DFT (r2SCAN) gives Ca2Ag7 (Cmcm) a volume of 20 Å³/atom.

DFT (PBEsol) gives the (0001) surface plane of Ti2CSb (P6_3/mmc, No. 194) a surface energy of 1.4 J/m2.

DFT (r2SCAN) predicts that a neutral vacant N site in AlTi3N4 (Pm-3m, No. 221) has a change of the net moment by a vacancy of 0.00 μB.

hybrid DFT (HSE06) predicts that Y3CoO6 (R-3, No. 148) has a calculated least direct gap of 4.51 eV.

DFT (r2SCAN) predicts that Sc5Rh4Ge10 (P4/mbm, No. 127) has an energy of formation of -0.7 eV/atom.

r²SCAN+U gives LuWO4 (P2/c, No. 13) an energy of formation of -3.0 eV/atom.

DFT (r2SCAN) gives Zr2GeTe (P63/mmc) (no spin) a density of 7.00 g/cm³, a cohesive energy of 5.29 eV/atom and a states at Fermi level of 0.206 per eV per atom.

r²SCAN+rVV10 gives the (310) surface plane of Y3Cu3Sb4 (I-43d, No. 220) a surface energy of 1.2 J/m2.

DFT (r2SCAN) predicts that the (21-31) surface of Sc4Ti3SnO14 (R-3m) (remark: perhaps lowered by a distortion) has a surface energy of 0.9 J/m2.

DD-RSH-CAM with spin-orbit coupling predicts that Ba4Nb2WO12 (R3m, No. 160) has a calculated excess of the least direct gap over the band gap by DD-RSH-CAM of 0.00 eV.

In experiments on Sn (I41/amd), the mean surface energy is 0.68 J/m² (polycrystal). DFT (r2SCAN) gives the (110) surface of bct Sn (I4/mmm) a surface energy of 0.4 J/m2.

DFT (r2SCAN) gives K2SrCdSb2 (Pmc2_1, No. 26) a volume of 34 Å³/atom.

DFT (r2SCAN) predicts that the (311) surface plane of cubic Laves phase CaPd2 has a work function of 3.5 eV.

r²SCAN+rVV10 predicts that the (001) surface plane of Ca2TiO4 (I4/mmm, No. 139) has a surface energy of 1.2 J/m2.

hybrid DFT (HSE06) gives otavite (cadmium carbonate) a calculated least direct gap of 5.69 eV and a calculated band gap with spin-orbit coupling of 4.83 eV.

DFT (r2SCAN) predicts that YCu2Zn9 (I4_1/amd, No. 141) has a net moment of 0.0 μB/atom.